DFT results

When the band of the bend of OH bonded to La and Si (mixed with the antisymmetric Si-O stretch of O bonded to La and two Si; the highest in wavenumber of 3 such; one mode per cell) at the reacting site after the step La-O-H* + HfCl4 → La-O-HfCl3* + HCl (earlier: LaCp3 binds at O-H and loses Cp as CpH, then H2O replaces the grafted group's Cp with OH, releasing CpH (twice)) on α-cristobalite SiO2(101) with 4.9 single silanols per nm² (1.6 nm² cell) is calculated with r2SCAN+rVV10 (remark: such values missed their lab check in r2SCAN+rVV10; the product may have lower forms), the harmonic wavenumber is 1039 cm^-1.

We ran DFT-PBEsol on the band of the symmetric Si-Cl stretch of Cl bonded to Si (mixed with the Si-Si stretch of Si bonded to three Cl and Si; the highest in wavenumber of 3 such; one mode per cell) at the reacting site before the step O-Si(SiCl3)Cl2* + H2O → O-Si(SiCl3)Cl(OH)* + HCl (earlier: Si2Cl6 binds at O-H and loses Cl as HCl; SiCl3 = trichlorosilyl) on a-InGaZnO4 terminated by OH at an areal density of 6.9 nm⁻² (supercell cross-section 1.2 nm²) (remark: such values missed their lab check in r2SCAN+rVV10; one small patch, and a learned potential made the glass) and found that its harmonic wavenumber is 593 cm^-1.

We ran DFT-PBEsol on the band of the umbrella of CH3 bonded to S (one mode per cell) at the reacting site after the step OH* + MeSO3H → O3SMe* + H2O on hydroxylated (-111) face of monoclinic-phase HfO2 with singly coordinated OH at 2.3 nm⁻² and bridging OH at 2.3 nm⁻² (supercell cross-section 1.3 nm²) (remark: such values missed their lab check in r2SCAN+rVV10; the product may have lower forms) and found that its harmonic wavenumber is 1276 cm^-1.

When a gain peak (mostly the antisymmetric C-H stretch of CH3 bonded to N; the 3rd highest in wavenumber of 3 such) in the infrared difference spectrum (after less before, reacting groups only, field normal to the surface, 20 cm-1 line width) of the step O-H* + Hf(NMe2)4 → O-Hf(NMe2)3* + HNMe2 on fully OH-covered Si-face 4H-SiC(0001) surface (one OH on each surface Si) (supercell cross-section 1.0 nm²) is calculated with r2SCAN+rVV10 (remark: an idealized termination; the product may have lower forms), the harmonic wavenumber is 2959 cm^-1.

When the band of the Si-N stretch of NH2 bonded to Hf and Si (one mode per cell) at the reacting site after the step N-H* + Hf(NMe2)4 → N-Hf(NMe2)3* + HNMe2 on β-Si3N4(0001) with 6.0 NH2 and 6.0 NH per nm² (1.5 nm² cell) is calculated with r2SCAN+rVV10 (remark: such values missed their lab check in r2SCAN+rVV10; the product may have lower forms), the harmonic wavenumber is 792 cm^-1 and the harmonic frequency of the deuterated isotopologue (D replacing H) is 770 cm^-1.

We ran HSE06 at r2SCAN's lattice on substitutional silicon on the zirconium site neighboring a zirconium vacancy (Si_{Zr}–V_{Zr}) in monoclinic ZrO2 [P21/c] (charge -4, C1 symmetry, local vibrational mode: the 2nd highest of 3, mainly a stretch of O-Si) (remark: its lab check passed, but had no case like this) and found that its harmonic wavenumber is 1029 cm^-1.

We ran DFT-PBEsol on the band of the Mo-O stretch of O bonded to C and Mo (one mode per cell) at the reacting site after the step W(CO)6 → W(CO)5* + CO* on clean (110) surface of molybdenum (supercell cross-section 1.1 nm²) (remark: such values missed their lab check in r2SCAN+rVV10; the product may have lower forms) and found that its harmonic wavenumber is 365 cm^-1.

We ran rev-vdW-DF2 on the band of the Mo-O stretch of O bonded to Mo and Sn (one mode per cell) at the reacting site after the step MoO2Cl2 → MoO2Cl* + Cl* on bare rutile SnO2(110) (1.3 nm² cell) (remark: such values missed their lab check in r2SCAN+rVV10; the product may have lower forms) and found that its harmonic wavenumber is 769 cm^-1.

We ran RPBE at r2SCAN's lattice on substitutional silicon on the zinc site neighboring substitutional tin on the zinc site (Si_{Zn}–Sn_{Zn}) in wurtzite ZnO [P63mc] (charge +2, Cs symmetry, local vibrational mode: the 2nd highest of 6) (remark: its lab check passed, but had no case like this) and found that its harmonic wavenumber is 845 cm^-1.

We ran DFT (r2SCAN) on substitutional iron on the gallium site neighboring substitutional lithium on the gallium site (Fe_{Ga}–Li_{Ga}) in wurtzite GaN (charge -2, Cs symmetry, local vibrational mode: the 5th highest of 9, mainly a stretch of N-Li, in a phonon gap) (remark: its lab check passed, but had no case like this) and found that its harmonic wavenumber is 500 cm^-1 and its harmonic LVM frequency for ¹⁵N instead of ¹⁴N at one nitrogen located 2.03 Å from the defect lithium is 492 cm^-1.

We ran DFT-PBEsol on the band of the symmetric C-H stretch of CH3 bonded to N (4 modes per cell) at the reacting site after the step Ti(NMe2)4 → Ti(NMe2)3* + NMe2* on clean (0001) surface of ruthenium (supercell cross-section 1.0 nm²) (remark: such values missed their lab check in r2SCAN+rVV10; the product may have lower forms) and found that its intensity-weighted average harmonic wavenumber is 2842 cm^-1.

When the band of the rock of SiH3 bonded to Si (mixed with the motion of the slab's own bonds; 2 modes per cell) at the reacting site after the step SiH3CH3(g) → SiH3* + CH3* (at two bonded surface atoms (bare Si and bare Si)) on otherwise H-terminated Si(110) (supercell cross-section 1.3 nm²) is calculated with r2SCAN+rVV10 (remark: the product may have lower forms), the intensity-weighted average harmonic wavenumber is 528 cm^-1 and the harmonic frequency of the deuterated isotopologue (D replacing H) is 447 cm^-1.